Simulation summary

reaction TiN* → Ti* + N* on N/Ti-terminated TiN(100) | harmonic transition-state theory on RPBE//rev-vdW-DF2 | log₁₀ of the forward rate constant kf (s⁻¹) at 200 °C -21.9 | log₁₀ of the forward rate constant kf (s⁻¹) at 300 °C -15.9 | log₁₀ of the forward rate constant kf (s⁻¹) at 400 °C -11.7 | log10(k_rev/s⁻¹) at 300 °C, per site at unit coverages 12.0